Simulation summary

We ran rev-vdW-DF2 on HN(CH3)2 on the bare (100) surface of TaC (intact molecule, surface coverage 0.78 nm^-2) and found that its shortest N_ads–Ta_surf bond distance is 2.40 Å.